{"compound": "cubic PTO (100) surface", "method": "band alignment in G0W0 (on r²SCAN's bands)", "remark": "about 0.5 eV more on a face of like energy; the crystal distorts in a learned potential", "G0W0 min(CBO, VBO) vs. Si [eV]": 0.18}